Computed values

crystal	space group	system	theory	remark	result
diamond cubic Si	No. 227	Ge in an interstitial position (Ge_i), μ_tot(q = +2) = 0 μB, μ_tot(q = +1) = 1 μB	DD-r2SCAN	one charge is never the lowest (negative U); from an extrapolated curve; such values missed their lab check	E_rel (q = +1, from the q = +2 geometry) 0.14 eV; Huang–Rhys factor in charge state +1, starting from the geometry of charge state +2 12
N2 adsorbed on silanol-terminated α-quartz SiO2(0001), 9.7 geminal Si–OH nm⁻²	-	non-dissociative adsorption, θ = 0.70 nm⁻²	RPBE-D3//r2SCAN+rVV10	the same calculation in r2SCAN+rVV10 missed its lab check	adsorption energy, defined as E(adsorbate/surface) − E(surface) − E(free adsorbate) -0.12 eV